formula  case  functional  remark  log10 of the uptake rate on Ru(0001) over that on SiO2 (250 °C)  log10 of the uptake rate on Ru(0001) over that on SiO2 (350 °C)
bare Ru(0001) versus amorphous SiO2 with 4.1 OH per nm²  initial uptake of bis(2,4-dimethylpentadienyl)ruthenium after the inhibitor aniline (100 Pa; a full layer wherever it stays), precursor at 10 Pa  transition-state theory on optB88-vdW//r²SCAN+rVV10 (no better than guessing on published processes)  r2SCAN+rVV10 missed its lab check on sticking probabilities; first steps on ideal surfaces, not a film's selectivity; one patch of a glass that a learned potential made; the slab has a lower form; this approach missed its lab check on selectivity; uptake on Ru(0001) may be too high; uptake on SiO2 is rough  -0.8  -1.3